Q: What does LDA give for MgCdZn₄O₆ [Cm] (remark: doubtful: it includes the strain energy of another functional's geometry)?
A: The E_mix (ref. MgZn₂O₃ and CdZn₂O₃, both Cm) is -1.761 meV/atom.